| Formula | System | Method | Result |
|---|---|---|---|
| AlN (wurtzite), Y content 33.3% of cation sites | (0001) film at 0% biaxial strain, one quasi-random Al32Y16N48 cell, lowest unconstrained path found for polarization reversal in 48 formula units | r2SCAN+rVV10 | transition-state cell volume normalised by the number of cation sites 25.46 Å³; saddle-point c/a ratio 1.570; calculated E_gap (at the transition state) 3.11 eV |
| polar orthorhombic (Pca21) ZrO2 with uncompensated vacancies on 1.56% of the O sites | (111) film at +2% biaxial strain, Zr32O63 cell, uniform polarization reversal through the tetragonal structure | r2SCAN+rVV10 | transition-state cell volume normalised by the number of cation sites 34.48 Å³; calculated E_gap (at the transition state) 1.70 eV |
| (Ca, Hf)-codoped w-Al0.67Sc0.33N with Ca on 4.17% and Hf on 4.17% of cation sites | stress-free, one quasi-random Al28Sc16Hf2Ca2N48 cell, lowest unconstrained path found for polarization reversal in 48 formula units | r2SCAN+rVV10 | transition-state cell volume normalised by the number of cation sites 22.79 Å³; saddle-point c/a ratio 1.261; calculated E_gap (at the transition state) 1.72 eV |
| zb-AlN:B,La with B on 8.33% and La on 8.33% of cation sites | stress-free, one quasi-random Al40B4La4N48 cell | r2SCAN+rVV10 | cell volume per cation 21.60 Å³ |